ZrSiC2 (P3m1) by PBE => mean atomic volume 13.4 Å^3/atom
dhcp aluminum (P63/mmc), initial structure: P63/mmc by PBE => DOS within ~0.2 eV of E_F 0.411 states/eV per atom, ⟨v_F⟩ 13.03 10⁵ m/s, G_VRH 27.71 GPa, Hill Young's modulus E_H 74.27 GPa, structural energy difference ΔE relative to the fcc phase 14.13 meV per atom [expt.: Al (Fm-3m): Young's modulus 70 GPa (thin rod); Al (fcc, Fm-3m): shear modulus 27 GPa]
Ba3Ti2SnO9 (P4/mmm), +2.4% biaxial strain in the (100) plane, other dimensions held by PBE (remark: doubtful) => hole eff. mass (directional harmonic avg.) 1.333 m0
D022 titanium trialuminide by PET-OMAD-S (machine-learned potential) (remark: without LO-TO splitting) => ω_max(Γ) 334 1/cm